r2SCAN-D4//ωB97X-D3(BJ) gives the gas-phase dissociative ionization e⁻ + ZnCl(dmae) → Zn(dmae) + Cl⁺ + 2 e⁻ (dmae: 2-dimethylaminoethoxo) (remark: not checked against measurements) an E_th (thermochemical, 0 K) of 17.69 eV.
ωB97M-V//ωB97X-D3(BJ) predicts that the gas-phase dissociative electron attachment e⁻ + VO(OiPr)3 → VO(OiPr)2 + OiPr⁻ (remark: not checked against measurements) has an E_th (thermochemical, 0 K) of 1.82 eV.